Simulation summary

single gas-phase pair of neutral Lu and Re atoms, lowest electronic state found, head-on collision, vs. center-of-mass energy by scalar-relativistic Hartree-Fock (remark: not checked against measurements) => distance of closest approach at 300 eV 0.974 Å, distance of closest approach at 1000 eV 0.751 Å, distance of closest approach at 3000 eV 0.573 Å
homogeneous gas-phase protolytic reaction between SiCl(CH₃)₃ and HI producing SiClI(CH₃)₂ and CH₄ by r2SCAN-D4//ωB97X-D3(BJ) (remark: the same calculation in ωB97M-V missed its lab check on activation energies) => activation enthalpy at 298 K relative to the separated reactants on the singlet surface 131.2 kJ/mol
Janus monolayer NbOClI of NbOI₂ type with Cl on top and I on the bottom, after relaxation of an initially polar structure by LDA (remark: not checked against measurements; it has no polar well) => valence band edge referenced to the upper vacuum level -6.208 eV, conduction band minimum relative to the top vacuum level -5.643 eV
gaseous VO(OMe), name: methoxooxovanadium by binary-encounter-Bethe (BEB) theory on G0W0 levels//ωB97X-D3(BJ) (remark: not checked against measurements) => σ_max (total electron-impact ionization) 10.9 Å², E(σ_max) for electron-impact ionization 86 eV
β-phase Ga₂O₃(010) surface after hydroxylation, with areal densities of 5.8 nm⁻² for terminal OH and 5.8 nm⁻² for bridging OH, reaction O-SnMe3* + H2O → O-SnMe2(OH)* + CH4 (co-reactant's ligand exchange; following O-H* + SnMe4 → O-SnMe3* + CH4; the grafted Sn is bonded to one O of the surface), 1.37 nm² slab cell by HSE06-D3(BJ)//r2SCAN+rVV10 (remark: not checked against measurements) => adsorption energy before reaction (negative if bound) -0.85 eV, reaction energy ΔE, separated reactants → separated products -0.87 eV, reaction energy at the most stable site found, from separated reactants to separated products -0.92 eV, ΔE_rxn from the separated reactants to the adsorbed products, prior to desorption -1.04 eV, E_des of the gaseous product 0.18 eV
C_i near SiO₂/4H-SiC on the polar (0001) and (0001̄) faces (model 3), 0.6 Å into the amorphous SiO2 from interface 2, the C face, (000-1), of 4H-SiC against SiO2, bonded to 1 C + 1 O at charge +2, bonded to 1 C + 1 H + 2 Si at charge -2 by TASK (remark: one site in one model; one charge is only metastable; includes a wider rearrangement of the stack; the defect moves or rebonds away from this site; the same calculation in HSE06 missed its lab check) => trap energy ET − EV for the -1/-2 transition, with EV of 4H-SiC 3.47 eV
splitting of the BF₂-OSi(OH)₃ cluster (borosilicate glass model) at its B-O linkage by H₃PO₄ with H₃O⁺ participation in aqueous medium, 3 additional explicit water molecules, 1 M preassociated etchant, associative pathway by PBE0-D3(BJ)/SMD//B3LYP-D4 (remark: this method missed its lab check) => reactant-complex free energy at 25 °C, referenced to the free reactants 15.7 kJ/mol, Gibbs free energy of the first transition state (B-O bond formation and H transfer) relative to the separated reactants at 25 °C 28.2 kJ/mol, G_rel of the 1st intermediate (adduct, T = 25 °C, referenced to separated reactants) -17.0 kJ/mol, ΔG‡(TS2, H transfer) measured from the separated reactants at 25 °C 3.2 kJ/mol, ΔG(IM2) relative to isolated reactants (adduct, T = 25 °C) -3.5 kJ/mol, ΔG(TS3, B–O cleavage) vs. separated reactants at 25 °C 37.0 kJ/mol
tetragonal (P42/nmc) phase of HfO₂ doped with Ba on 6.25% of cation sites, with 3.12% of the O sites vacant for charge compensation, εxx = εyy = 0% referred to the polar phase's (111) plane, this phase's own lowest-energy orientation, one SQS realization, Hf₃₀Ba₂O₆₂ by r²SCAN (remark: the same calculation in r2SCAN+rVV10 missed its lab check; the tetragonal cell is distorted, and is tetragonal only on average) => energy relative to the polar orthorhombic Pca2_1 film 7.5 meV per formula unit